Computed values

aqueous-phase [Al(C₅H₇O₂)₂(H₂O)₂]+, octahedral, singlet, ligand bound by 4 carbonyl O; ligand, in any protonation state: acetylacetonate; ωB97M-V/SMD//B3LYP-D4 with 12 explicit outer waters (remark: a structure keeps a stray imaginary mode); summed IAO partial charge of the outer waters 0.25 e
aqueous [Ru(C7H3NO4)(H2O)3]⁺, octahedral, doublet, ligand bound by 2 carboxyl O and 1 ring N; ligand, in any protonation state: dipicolinate; ωB97M-V/SMD//B3LYP-D4 with 12 explicit outer waters; summed IAO partial charge of the outer waters 0.34 e
aqueous [Fe(C3H7NO2)(OH)(H2O)4]²⁺, octahedral, sextet, ligand bound by 1 carboxyl O, protonated at amine N; ligand, in any protonation state: L-alaninate; ωB97M-V/SMD//B3LYP-D4 with 12 explicit outer waters; summed IAO partial charge of the outer waters 0.57 e
aqueous [Au(C2H5NO2)(OH)(H2O)2]²⁺, square planar, singlet, ligand bound by 1 amine N, protonated at carboxyl O; ligand, in any protonation state: glycinate; ωB97M-V/SMD//B3LYP-D4 with 12 explicit outer waters (remark: a structure keeps a stray imaginary mode); summed IAO partial charge of the outer waters 0.55 e
aqueous-phase [In(C₃H₂O₄)(H₂O)₄]+, octahedral, singlet, ligand bound by 2 carboxyl O; ligand, in any protonation state: malonate; ωB97M-V/SMD//B3LYP-D4 with 12 explicit outer waters; summed IAO partial charge of the outer waters 0.45 e
aqueous-phase [VOCl(OH)(H₂O)₃]+, octahedrally coordinated, singlet spin state; ωB97M-V/SMD//B3LYP-D4 with 12 explicit outer waters; summed IAO partial charge of the outer waters 0.52 e
aqueous [SiO2F(OH)]²⁻, tetrahedral, singlet; ωB97M-V/SMD//B3LYP-D4 with 12 explicit outer waters; summed IAO partial charge of the outer waters -0.61 e
[AsCl₄]⁻ anion in water, disphenoidal, singlet; ωB97M-V/SMD//B3LYP-D4 with 12 explicit outer waters (remark: a species often fell apart among outer waters); summed IAO partial charge of the outer waters -0.23 e